Calculations on the wet-etch step in which aqueous F⁻ breaks the Ta-O bond of the Ta2O5 cluster model TaO(OH)2-OTaO(OH)2 (pathway with the entering group first bound to the metal, at 1 M etchant with 6 more explicit waters) with PBE0-D3(BJ)/SMD//B3LYP-D4 (remark: this method missed its lab check; includes the metal's uptake of water; the metal may hold too few waters; forms with a further bridge, which can be much lower, were left out) yield a Gibbs free energy change from the separated reactants to the product complex at 25 °C of -76.3 kJ/mol.
With PW6B95-D3(BJ)//ωB97X-D3(BJ), we obtain for the gas-phase protonolysis CpRh(C2H4)2 + HBr → Rh(C2H4)2Br + CpH (remark: the same calculation in ωB97M-V missed its lab check on transition metals' reaction enthalpies) a ΔH_rxn at 298 K of 70.5 kJ/mol.
With r2SCAN ΔSCF on r2SCAN+rVV10 geometries, we obtain for a Cd atom (in CH3Cd; bonded to C, and to 3 Cu of the surface) of reacted CdMe2 (split into CH3Cd (on Cu) and CH3 (on Cu)) on bare Cu(111) (coverage 1.14 per nm²) (remark: its lab check passed, but had no case like this; its calibration, in a metal, may not carry over; other products may be lower) a Cd 3d5/2 binding energy (referenced to the Fermi level, calibrated to one measured line) of 404.64 eV.
With r2SCAN+rVV10, we obtain for a parallel bilayer of GaS sliding from AbbA BccB to AbbA CaaC stacking (under a vertical pressure of 1 GPa, sites lettered from the bottom, anions in capitals) (remark: not checked against measurements) a cell parameter a (kept at the isolated-layer value) of 3.576 Å, a Δ(V_vac,top − V_vac,bottom) of 31.0 mV, a switchable 2D polarisation (half the magnitude of the change in vertical dipole per unit area) of 0.137 pC/m, a sliding activation barrier Ea of 20.61 meV per unit cell, an activation energy per unit area for layer sliding of 1.861 meV/Å^2 and a 2D stiffness coefficient C11 of a single layer of 97.3 N/m.
With DFT-HSE06, we obtain for the N_O–N_O complex in ordered Hf0.5Zr0.5O2 [#7] (polar orthorhombic phase, Hf and Zr in alternate (001) planes, charge -1, spin 1/2, on the O site with 2 Hf and 1 Zr at a mean 2.11 Å and the O site with 2 Hf and 2 Zr at a mean 2.19 Å, about C1 symmetry, nucleus: N with 2 Zr at 2.09 to 2.20 Å and 2 Hf at 2.11 to 2.18 Å, part of the defect, 2.84 Å from the atom with the most spin) (remark: this charge is never the stable one) a Np↑ − Np↓ in the atom's PAW sphere of 0.045 electrons.
Calculations on an O atom (bonded to 4 Zn; 3.60 Å from the defect) at interstitial H (charge -1; as H on metal; nearest metals Zn at 1.6 Å, Ga at 1.7 Å, Ga at 3.1 Å, Zn at 3.2 Å and Zn at 3.4 Å) in amorphous Ga-Zn oxide (Ga:Zn = 1:5) with LAK on r2SCAN geometries (remark: such values missed their lab check; a learned potential made the glass; usually not the lowest form at this charge) yield a ¹⁷O quadrupole coupling constant (C_Q) of -2.27 MHz.
Calculations on an O atom (neighbours Ga at 1.89 Å (which has 5 O), Zn at 1.95 Å (4 O), Zn at 2.12 Å (4 O), Ga at 2.17 Å (4 O); 2.84 Å from the defect) at an O vacancy with one H 2.4 Å away (charge 0; as H on metal; the missing O was bonded to 1 Ga and 2 Zn; the metals nearest to the vacant site are Zn at 1.6 Å, Ga at 1.8 Å, Ga at 2.7 Å, Zn at 2.9 Å and Zn at 3.4 Å) in In-Ga-Zn oxide (amorphous, 1:3:6 metal atomic ratio) with HSE06 on r2SCAN geometries (remark: a learned potential made the glass; this form is never the stable one in HSE06) yield a s contribution to the local spin moment in the PAW sphere of 0.007 electrons and a np↑ − np↓ within the atomic PAW sphere of 0.064 electrons.
Calculations on subsurface interstitial N under the Al-terminated θ-CuAl2(001) surface (the most weakly bound atom of an adsorbed layer of 5.5 N atoms/nm² (4 per cell), with the others left on the surface, most stable site 2.15 to 5 Å deep) with rev-vdW-DF2 yield a maximum host displacement Δr_max due to all N atoms in the cell of 0.86 Å and a N-induced host strain energy (supercell total for all N atoms) of 1.25 eV.
With LAK on r2SCAN geometries, we obtain for a Zn atom (bonded to 4 O at 1.90 to 1.99 Å) in amorphous Ga-Zn oxide (Ga:Zn = 1:1) (defect-free, quenched sample 6) (remark: such values missed their lab check; a learned potential made the glass) a ⁶⁷Zn quadrupolar coupling constant C_Q of -9.8 MHz.
Calculations on the reaction O-AlMe2* + H2O2 → O-AlMe(OMe)* + H2O (oxidant's insertion; following O-H* + AlMe3 → O-AlMe2* + CH4; the grafted Al is bonded to one O and one OH of the surface) on α-cristobalite SiO2(101) with 4.9 single silanols per nm² (1.63 nm² cell) with r2SCAN+rVV10 yield a zero-point correction to the barrier height measured from the adsorbed reactants of -0.10 eV, a zero-point energy correction to the transition-state energy relative to the separated reactants of -0.04 eV, a ZPE contribution to the adsorption energy of the intact reactant of 0.05 eV and a ZPE correction to the reaction energy from separated reactants to separated products of 0.02 eV.
Calculations on one impact of a neutral 50 eV Ar atom on Si(111), with one H on each top Si atom, after 5.2 exchanges per nm² of H for F (incident along the normal, on a line that passes 1.28 Å from F 1.6 Å above the top and 1.25 Å from Si 0.1 Å below the top, slab at 0 K, depths below the host's highest atom, negative above it) with r2SCAN molecular dynamics (remark: one trajectory, not a mean) yield an instantaneous depth of the bombarding particle 0.8 fs into the trajectory of -4.52 Å, an instantaneous depth of the bombarding particle 5 fs into the trajectory of -3.88 Å, an instantaneous depth of the bombarding particle 9.2 fs into the trajectory of -3.23 Å, an instantaneous depth of the bombarding particle 13.4 fs into the trajectory of -2.59 Å, an instantaneous depth of the bombarding particle 17.8 fs into the trajectory of -1.98 Å and an instantaneous depth of the bombarding particle 22.5 fs into the trajectory of -1.36 Å.
Calculations on SiH3SiH2 adsorbed on Si-terminated IrSi(011) (axes b < a < c) precovered with 8.9 Cl per nm² (lateral cell area: 1.57 nm²) with rev-vdW-DF2 yield a shortest Si–Ir bond length between adsorbate and surface of 2.39 Å, a shortest H–Ir bond length between adsorbate and surface of 1.67 Å, a longest Si–H bond in the adsorbed species of 1.88 Å and a Si-Si bond length of the adsorbed species of 2.39 Å.
With DFT-HSE06, we obtain for the point defect Ga_Zr in monoclinic zirconia [#14] (charge +2, spin 3/2, about C1 symmetry, nucleus: O with 2 Zr at 2.05 to 2.11 Å and 1 O at 2.30 Å, 3.07 Å from the atom with the most spin) (remark: a lower, rearranged state exists) a ¹⁷O isotropic hyperfine coupling constant of -16.0 MHz, a ¹⁷O dipolar hyperfine coupling T (A∥ = a_iso + 2T) of -33.5 MHz, a ¹⁷O quadrupolar coupling constant CQ of -11.5 MHz, a ηQ of 0.24, a net unpaired spin inside the atomic Voronoi polyhedron of 0.646 electrons and an atomic s spin population ρs (PAW sphere) of 0.011 electrons.
Calculations on an O atom (bonded to 1 In and 3 Zn; 3.53 Å from the defect) at interstitial H (charge +1; as a hydroxyl; nearest metals Zn at 2.2 Å, Zn at 2.4 Å, Zn at 2.4 Å, Zn at 2.5 Å and Zn at 3.2 Å) in In-Ga-Zn oxide (amorphous, 2:1:3 metal atomic ratio) with LAK on r2SCAN geometries (remark: such values missed their lab check; a learned potential made the glass; includes a lasting rearrangement of the glass) yield a ¹⁷O quadrupole coupling constant (C_Q) of -1.56 MHz.
With HSE06 on r2SCAN+rVV10 geometries, we obtain for tetragonal (P42/nmc) HfO2 co-doped with 6.25 at.% Al and 6.25 at.% Nb (cation basis) (εxx = εyy = -2% referred to the polar phase's (001) plane, this phase's own lowest-energy orientation, one SQS realization, Hf28Al2Nb2O64) (remark: the same calculation in r2SCAN+rVV10 missed its lab check; the tetragonal cell is distorted, and is tetragonal only on average) a relative energy with respect to the ferroelectric Pca2_1 film of 11.1 meV per formula unit.
With DFT-r2SCAN, we obtain for NiAl (nickel monoaluminide) [#221] (under uniaxial strain perpendicular to (110), in-plane lattice parameters fixed) (remark: not checked against measurements; in r2SCAN an instability sets in before the peak) an ideal strength under uniaxial strain (first maximum of the true stress) of 30.5 GPa, a nominal tensile strain at the stress maximum of 21 % and a theoretical strength as a fraction of the constrained modulus of 0.094.
Calculations on Pt_2 on clean C54 TiSi2(001) (lowest-energy configuration found, surface reaction allowed) with r2SCAN+rVV10 (remark: this method missed its lab check; may include a change of the surface itself; it reacts with the surface, and a lower structure may well be missing; the thin slab distorts; the surface is metastable, as it has a lower form) yield an energy gain per atom on clustering of isolated adatoms (positive if clustering is favorable) of 0.24 eV, a formation energy per atom relative to the bulk metal of -1.00 eV and an E_bind per atom, free-atom reference (positive = stable) of 7.11 eV.
Calculations on CCCH2O adsorbed on Ir(100) with rev-vdW-DF2 yield a shortest C–Ir bond length between adsorbate and surface of 2.06 Å, a shortest O–Ir bond length between adsorbate and surface of 2.15 Å, a longest C-C bond length in the adsorbate of 1.51 Å, a d(C–H) in the adsorbate of 1.10 Å and a d(C–O) in the adsorbate of 1.46 Å.
Calculations on sphalerite-structure ZnO:Co (8.33 at.% of cations) (relaxed lattice parameters and positions (zero stress), one Zn44Co4O48 SQS, no configurational averaging) with r2SCAN+rVV10 (remark: not checked against measurements; a structure has almost no gap, so the k-mesh may be too coarse; an electronic state is unsure) yield a total energy relative to the wurtzite structure of 16.2 meV per formula unit.
Calculations on an O atom (neighbours Ga at 1.89 Å (which has 4 O), Ga at 1.92 Å (4 O), Ga at 1.94 Å (4 O); 2.19 Å from the defect) at an O vacancy (charge +2; the missing O was bonded to 3 Ga; nearest metals Ga at 1.7 Å, Ga at 1.9 Å, Ga at 2.5 Å, Ga at 3.3 Å and Zn at 3.3 Å) in amorphous Ga-Zn oxide (Ga:Zn = 2:1) (1 eV broadening, energy scale calibrated to ZnO's measured peak) with r2SCAN with a full core hole (remark: not checked against measurements; a learned potential made the glass; includes a lasting rearrangement of the glass) yield an O K-edge XAS peak cross-section (1st of 2 peaks) of 1.45 Mb and an O K-edge XAS intensity at the top of peak 2 of 2 (as a cross section) of 0.62 Mb.
Calculations on a 4-cation-layer (10-10) free-standing slab of La2O3 in the hexagonal P-3m1 phase (orientation referred to a 3.9 Å × 3.9 Å × 6.1 Å cell, 2×1 periodic cell, after adsorption of 2 H2O per 48 Å² on each face) with r2SCAN+rVV10 (remark: this method missed its lab check; the bare film is only metastable) yield a reaction energy per H2O taken up by the bare film (negative if exothermic) of -2.321 eV.
With DFT-r2SCAN, we obtain for an In atom (neighbours O at 2.10, 2.17, 2.17 and 2.39 Å; H at 1.79 Å; nearest metal Zn at 3.02 Å; 1.79 Å from the defect) at an O vacancy with one H 2.7 Å away (charge -1; as H on metal; the missing O was bonded to 2 In and 2 Zn; the metals nearest to the vacant site are In at 1.7 Å, Zn at 1.9 Å, In at 2.0 Å, Zn at 2.7 Å and Ga at 3.6 Å) in In-Ga-Zn oxide (amorphous, 5:1:6 metal atomic ratio) (remark: not checked against measurements; a learned potential made the glass; it may ionize in a larger cell; metals trap two of the electrons, and in HSE06 such forms are almost never as stable as charge +1; without the cell's charged background, about 0.2 eV higher per unit of positive charge; with the core hole its sign may differ) an In 1s binding energy shift in the initial-state approximation, relative to the In mean in the pristine film of 0.24 eV and an initial-state In 1s core-level binding energy shift relative to the same atom in the defect-free structure of 0.04 eV.
Calculations on a Zn atom (bonded to 4 O; 3.05 Å from the defect) at an O vacancy (charge +2; the missing O was bonded to 3 In; nearest metals In at 2.4 Å, In at 2.5 Å, In at 3.0 Å, Zn at 3.1 Å and In at 3.2 Å) in In-Ga-Zn oxide (amorphous, 3:1:1 metal atomic ratio) with LAK on r2SCAN geometries (remark: such values missed their lab check; a learned potential made the glass) yield a ⁶⁷Zn quadrupolar coupling constant C_Q of -27.3 MHz.
Calculations on the Al_Hf–S_O complex in m-hafnium oxide (defect charge -1, O site with CN = 4, host d(O–Hf) = 2.14–2.25 Å) with DFT-r2SCAN yield a Bader atomic charge at a single Hf site (distance to defect centre: 3.1 Å) of 2.58 e, a Bader atomic charge at a single Hf site (distance to defect centre: 3.2 Å) of 2.58 e, a Bader atomic charge at a single O site (distance to defect centre: 3.3 Å) of -1.29 e, a Bader atomic charge at a single Hf site (distance to defect centre: 3.4 Å) of 2.58 e, a Bader atomic charge at a single Hf site (distance to defect centre: 3.7 Å) of 2.63 e and a Bader atomic charge at a single O site (distance to defect centre: 3.7 Å) of -1.31 e.
Calculations on the point defect C_F in α-calcium fluoride with DD-RSH-CAM yield a nearest-neighbour distance dNN of C (neighbour: F), charge +5 of 1.29 Å, a C dopant offset from the lattice site at q = +5 of 1.89 Å, a nearest-neighbour distance dNN of C (neighbour: F), charge +3 of 1.38 Å, a C dopant offset from the lattice site at q = +3 of 0.43 Å, a nearest-neighbour distance dNN of C (neighbour: F), charge +2 of 1.39 Å and a C dopant offset from the lattice site at q = +2 of 0.34 Å.
Calculations on a Hf atom (bonded to 6 O at 2.04 to 2.31 Å; 2.0 Å from the defect's centre; 3.9 Å into the monoclinic HfO2 from the interface) at an O vacancy (charge -2; 2.5 Å into the monoclinic HfO2 from the interface) in a stack of monoclinic HfO2(001)/amorphous SiO2 stack with PBEsol ΔSCF on HSE06 geometries (remark: atoms' shifts narrowly missed their lab check; one small model of the interface; the frozen core made Hf's shifts 21% too large in test molecules) yield a Hf 4f BE shift vs. the same atom without the defect of -1.97 eV, a Hf 4f chemical shift due to initial-state effects, relative to the same atom in the defect-free system of -1.28 eV and a core-hole screening contribution to the Hf 4f shift with respect to the same atom in the absence of the defect of -0.69 eV.
With ωB97M-V/SMD//B3LYP-D4, we obtain for the Si–Sn oxidation reaction between HO2⁻ and the SiF3–SnH3 molecular cluster model of SiGeSn in aqueous solution (3 further explicit waters, etchant at 1 mol/L, a second alternative to the lowest path found, multistep oxidation) (remark: this method missed its lab check) a Gibbs energy of activation at 25 °C taken as the largest increase from the reactants or any preceding minimum of 47.8 kJ/mol.
Calculations on RhCl3 + SiHCl3 → Rh(SiCl3)Cl2 + HCl (silylation, gas phase) with r2SCAN-D4//ωB97X-D3(BJ) (remark: not checked against measurements; a ground state's spin is unsure) yield a ΔH_rxn at 298 K of -75.8 kJ/mol.
With HISS, we obtain for the point defect N_O in anatase titanium dioxide (spin state with total moment 0 μB for defect charge +5 and 1 μB for defect charge +4) (remark: it has rearranged away from the named sites; one charge is never the lowest (negative U); an unsure charge correction; the host also self-traps holes; such values missed their lab check) a vertical transition energy for radiative hole capture, initial charge state +4 of 0.97 eV and an E_abs for hole photoemission to the valence band from q = +5 (vertical) of 4.37 eV.
Calculations on a vanadium-for-gallium substitution in GaAs (gallium arsenide) (most stable geometry for each charge state) with DD-r2SCAN yield a relaxation volume ΔV_rel of the 0 charge state of 2.3 Å^3, a biaxial strain coefficient of the formation energy, (001) plane, tensile strain positive, charge state q = 0 of -12 meV/% and a slope of defect formation energy vs. axial tensile strain, uniaxial stress in the [110] direction, q = 0 of -6 meV/%.
Calculations on the Ga_Al–Va_Al complex in theta-alumina [#12] (charge -2, spin 1/2, on the Al site with 4 O at a mean 1.77 Å and the Al site with 4 O at a mean 1.77 Å, about C1 symmetry, nucleus: Al with 6 O at 1.81 to 2.09 Å, part of the defect, 6.33 Å from the atom with the most spin) with DFT-HSE06 (remark: the isotropic part lacks core polarization) yield a ²⁷Al isotropic hyperfine coupling constant of -0.03 MHz and a ²⁷Al dipolar hyperfine coupling b (A∥ = a_iso + 2b) of 0.07 MHz.
Calculations on Si-Si bond cleavage in Si(OH)3-SiH(SiH3)2 (a cluster model of silicon) by OH⁻ in aqueous solution (3 additional explicit water molecules, 1 M etchant, associative mechanism) with ωB97M-V/SMD//B3LYP-D4 (remark: this method missed its lab check; the change with temperature is unreliable) yield a Gibbs energy of activation at 80 °C taken as the largest increase from the reactants or any preceding minimum of 51.6 kJ/mol and a log₁₀(k_TST/s⁻¹) per bond (80 °C, [etchant] = 1 M) of 5.2.